First-principles data

cubic Y₂O₃, nitrogen substitutional on oxygen adjacent to a silicon substitutional on yttrium, charge state -2, C1 symmetry / HSE06 at r2SCAN's lattice / Si–N bond length at the defect 1.714 Å
α-GaN, silicon substitutional on gallium adjacent to a missing gallium atom, charge state -2, C1 symmetry / RPBE at r2SCAN's lattice (remark: the defect has a further local mode, which wasn't calculated) / shortest Si–N bond length at the defect 1.694 Å
beta-Si₃N₄ (P6₃/m), silicon antisite on the nitrogen site adjacent to a titanium substitutional on silicon, charge state +2, Cs symmetry / RPBE at r2SCAN's lattice (remark: the ground state's spin is unsure) / shortest Si–N bond length at the defect 1.672 Å